Computed values

Q: What does r2SCAN+rVV10 give for P21/c La2SiO5(10-1) on I-42d SiO2(100)?
A: The work per unit area to separate the interface into two free surfaces is 1.26 J/m2 and the interface dipole Δ is -0.94 eV.